{"formula": "VGdO3(100)", "sg": "Pnma", "case": "11.2 Å thick", "xc": "r²SCAN", "remark": "not the ground state", "ionization potential [eV]": 3.28}